Simulation summary

Calculations on cubic AgSn4As3 (space group P-43m) (start: HSE06) with G0W0 from HSE06 with spin-orbit coupling yield an energy margin of the topological classification (G0W0) of 0.19 eV, a signed inversion gap at the G0W0 level (negative when bands are inverted) of -0.81 eV and a lasting inversion energy E_inv at the G_0W_0 level of -0.19 eV.
With G0W0 from HSE06 with spin-orbit coupling, we obtain for orthorhombic Ca2PtHgAs2 (space group Pmmn) (start: HSE06) an energy margin of the topological classification (G0W0) of 0.43 eV, a signed inversion gap at the G0W0 level (negative when bands are inverted) of -0.43 eV and a lasting inversion energy E_inv at the G_0W_0 level of -0.43 eV.
Calculations on tetragonal BeHgGe2As4 (space group I-42m) (start: HSE06) with G0W0 from HSE06 with spin-orbit coupling yield an energy margin of the topological classification (G0W0) of 0.24 eV and a signed inversion gap at the G0W0 level (negative when bands are inverted) of 0.24 eV.
With G0W0 from HSE06 with spin-orbit coupling, we obtain for cubic Cd4O3Te (space group P-43m) (start: HSE06) an energy margin of the topological classification (G0W0) of 0.28 eV, a signed inversion gap at the G0W0 level (negative when bands are inverted) of -0.28 eV and a lasting inversion energy E_inv at the G_0W_0 level of -0.28 eV.